DFT results

- m-ZrO<sub>2</sub>, Re incorporated on the Zr sublattice, μ<sub>tot</sub>(q = -1) = 2 μB, μ<sub>tot</sub>(q = -2) = 1 μB, q = -2 in a metastable atomic configuration: HISS (remark: one charge is never the lowest (negative U); a lower electronic state was found; such values missed their lab check) vertical photoionization energy for electron emission from charge state -2 1.07 eV